First-principles data

r²SCAN+rVV10 run on In2V2Te5 in P63/mmc finished: E_f = -0.52 eV/atom
DFT-r2SCAN run on V2RuAg in I4/mmm, no spin finished: E_f = 0.16 eV/atom